- hydroxylated monoclinic HfO2(-111), with 2.3 terminal OH and 2.3 bridging OH per nm², surface Hf atom (bonded to 6 O and H, and to C of the adsorbate; 1.6 Å below the adsorbate-free surface's top heavy atom) beside intact adsorbed ZnEt2, coverage 0.76 per nm²: HSE06 ΔSCF on r2SCAN+rVV10 geometries (remark: its lab check passed, but had no case like this; its calibration, in a metal, may not carry over; less sure for a transition metal in a compound) Hf 4f7/2 binding energy (referenced to the vacuum level of the adsorbate-free surface, calibrated to one measured line) 21.41 eV